First-principles data

r²SCAN run on bcc Mo(110) / L12 Al3Zr(111) junction, bottom layer first, 12 lower to 3 upper surface cells, strain at most 2.9%, close-packed rows parallel (remark: an idealized interface) finished: net Bader charge per unit area of the lower Mo = -4.0 e/nm², net Bader charge per unit area on the top Al3Zr = 4.0 e/nm²
r²SCAN run on bcc Mo(110) / 3 atomic planes of N-terminated rock-salt TiN(111) / fcc Cu(111) junction, written from the bottom layer up, lattice-matched with 10:9:12 surface cells, strains up to 1.9%, close-packed rows misoriented by 0° at the lower interface and 29° at the upper (remark: an idealized interface) finished: net Bader charge per unit area of the lower Mo = 10.2 e/nm², Bader charge per area on the TiN (positive = electron deficit) = -14.8 e/nm², net Bader charge per unit area of the upper Cu = 4.5 e/nm²